Calculated properties

Q: What does r2SCAN give for monoclinic WNi5Rh2 (space group C2/m)?
A: The mean atoms-in-molecules (AIM) charge on W is 0.97 e, the mean atoms-in-molecules (AIM) charge on Ni is -0.01 e and the mean atoms-in-molecules (AIM) charge on Rh is -0.46 e.

Q: What does r2SCAN give for cubic LiNbFeSn (space group F-43m)?
A: The formation energy relative to the convex hull is 127 meV/atom, the energy of cohesion is 4.09 eV/atom, the crystallographic density Dx is 7.95 g cm⁻³ and the formation enthalpy with spin-orbit coupling is -0.107 eV/atom.

Q: What does r2SCAN+rVV10 shifted to the HSE06 gap give for monoclinic KMgSbTe3 (space group P2_1/m)?
A: The calculated onset energy in excess of the band gap Eg is 0.34 eV, the direct optical absorption onset E_onset at 10 μm⁻¹ is 2.03 eV and the ideal PCE at 0.5 μm absorber thickness (direct transitions only) is 20.4 %.

Q: What does r2SCAN give for Ag6InO8Cl (space group Fm-3m)?
A: The perceptual lightness L* is 64, the a* (CIELAB colour) is -10, the color parameter b* is -6 and the C* (CIELAB color) is 11.

Q: What does r2SCAN give for tetragonal MgVZn6 (space group P4/mmm)?
A: The maximum integrated spin magnetization within an atomic sphere is 2.08 Bohr magnetons.

Task: estimate the r2SCAN shifted to the HSE06 gap result for orthorhombic SrNbH5 (space group Pnnm).
Answer: direct optical absorption coefficient α at λ = 589 nm 23 per μm and ideal PCE at 0.5 μm absorber thickness (direct transitions only) 6.0 %

Q: What does r2SCAN give for orthorhombic YNiZn (space group Pnma)?
A: The DOS at EF is 0.54 per eV per atom.

Q: What does r2SCAN give for triclinic AuInSn (space group P-1)?
A: The interband contribution to ε2 at 3 eV is 13 and the interband contribution to ε2 at 5 eV is 3.6.

Task: estimate the r2SCAN result for monoclinic Ag7Zn4Al (space group C2/m).
Answer: average interband dielectric loss factor ε″ over the 800–2500 nm band 15

Task: estimate the r2SCAN result for Zr4PtGa3 (space group Pmm2).
Answer: interband contribution to ε2 at 0.5 eV 57, interband contribution to ε2 at 0.75 eV 64, interband contribution to ε2 at 1 eV 45, interband contribution to ε2 at 1.25 eV 27, interband contribution to ε2 at 1.5 eV 20 and interband contribution to ε2 at 2 eV 16

Q: What does r2SCAN give for tetragonal MgZnMn4S8 (space group I-4m2)?
A: The per-atom electron population of the occupied Zn(3d) states is 10, the EF-referenced center of mass of the occupied Zn 3d partial DOS is -7.19 eV, the per-atom electron population of the occupied Mn(3d) states is 5.2, the EF-referenced center of mass of the occupied Mn 3d partial DOS is -3.51 eV, the per-atom electron population of the occupied S(3p) states is 4.9 and the EF-referenced center of mass of the occupied S 3p partial DOS is -3.45 eV.

Q: What does r2SCAN+U shifted to the HSE06 gap give for monoclinic CaCoTeO6 (space group C2)?
A: The refractive index in the long-wavelength limit is 2.13, the electronic dielectric constant is 4.54, the index of refraction at 589 nm is 2.25, the zero-frequency electronic birefringence Δn(0) is 0.244, the optical anisotropy Δn (589 nm) is 0.318 and the Abbe's number is 11.

Task: estimate the r2SCAN+rVV10 result for Ca2AuBi (space group P4/mmm).
Answer: real part of the dielectric function at 633 nm -1.4 and imaginary part of the dielectric constant at a wavelength of 633 nm 11

Q: What does r2SCAN give for orthorhombic Y3Cu4Sn2Si2 (space group Immm)?
A: The resistivity–mean free path product along the worst axis is 53.9 ×10⁻¹⁶ Ω m².

Q: What does r2SCAN+rVV10 give for orthorhombic LaInPo2 (space group Amm2)?
A: The volume is 33.1 Å3/atom.

Q: What does r2SCAN+U give for monoclinic ZnFeVO4 (space group C2/m)?
A: The per-atom electron population of the occupied O(2p) states is 5.2 and the occupied O 2p band centre relative to the VBM is -4.52 eV.